Calculated properties

At the DFT-PBEsol level, CuGaCl4 in I-4 shows a CBM effective mass of 0.50 m₀. At the mTASK level, GaAl2B2P5 in R3m (remark: doubtful) shows a CBM effective mass of 0.38 m₀. At the DFT-r2SCAN level, Li2RbSb in R3m, no. 160 shows a CBM effective mass of 0.23 m₀. According to BEEF-vdW, Sc2AlIn3Se6 in Cm (remark: doubtful: the cells may differ in a second way, such as a distortion that only some of them made, so their differences needn't come from the stated change) has a CBM effective mass of 0.55 m₀. At the rev-vdW-DF2 level, ordered Ga0.25Al0.75P0.5Sb0.5 in P-4m2, no. 115 shows a CBM effective mass of 0.13 m₀. At the DFT (LDA) level, ZrGeO4 in I-4m2 shows a CBM effective mass of 0.61 m₀. At the DFT-PBEsol level, ordered AlSe0.5S0.5 in Pmn2_1, no. 31 shows a CBM effective mass of 1.02 m₀. At the DFT-PBEsol level, Cs2SrCaH6 in Fm-3m shows a CBM effective mass of 0.43 m₀.